Q: What does DFT (PBEsol) give for AlGaSrTe4 (P4/nbm, tetragonal) (remark: without LO-TO splitting)?
A: The highest Γ-point phonon frequency is 330 1/cm.

Q: What does HSE06+D3 give for AsAt3 (R-3, rhombohedral) (pressurized to 6 GPa) (remark: without LO-TO splitting)?
A: The highest Γ-point phonon frequency is 203 1/cm.

Task: estimate the PET-MAD-S 1.6 (machine-learned potential) result for Mg2Pb3S3Se2 (R3m, rhombohedral) (remark: without LO-TO splitting).
Answer: highest Γ-point phonon frequency 316 1/cm

Q: What does SevenNet-l3i5 (machine-learned potential) give for PbNa2GeSe4 (Cm, monoclinic) (remark: without LO-TO splitting)?
A: The highest Γ-point phonon frequency is 256 1/cm.

Q: What does hybrid DFT (HSE06) give for MnFeNiGa (F-43m) (at 5 GPa) (remark: doubtful: the run may have ended in a false, metastable or unconverged electronic or spin state; without LO-TO splitting)?
A: The highest Γ-point phonon frequency is 267 1/cm.

Task: estimate the DFT (PBEsol) result for AlZnNiLa (R3m, rhombohedral) (remark: without LO-TO splitting).
Answer: highest Γ-point phonon frequency 320 1/cm

Task: estimate the hybrid DFT (HSE06) result for PtMg2O4 (Pbam, orthorhombic) (remark: without LO-TO splitting).
Answer: highest Γ-point phonon frequency 677 1/cm

Q: What does PET-OMat-S (machine-learned potential) give for Ba5Ta4O15 (P-3m1) (+0.8% uniaxial strain along [1-100]) (remark: without LO-TO splitting)?
A: The highest Γ-point phonon frequency is 829 1/cm.